Computed values

| Crystal | Symmetry | Theory | Energy of formation [eV per atom] |
|---|---|---|---|
| Ta4BC | P4/nbm | DFT (PBEsol) | -0.38 |
| TaNbN2 | P-3m1 | DFT (PBEsol) | -1.32 |
| TiTaNi3Al3 | R3m | DFT (PBEsol) | -0.43 |
| ordered Cd1.5Mg0.5GeO3 | P4mm | rVV10 | -1.14 |
| BiFe2SbO6 | Cm | vdW-DF | -1.41 |
| BaPbZr2O6 | P4/mmm | DFT (PBEsol) | -2.94 |
| AlBP2 | Cmm2 | vdW-DF | 0.00 |
| ordered InAl0.5Ga0.5Se3 | R3 | DFT (PBEsol) | -0.53 |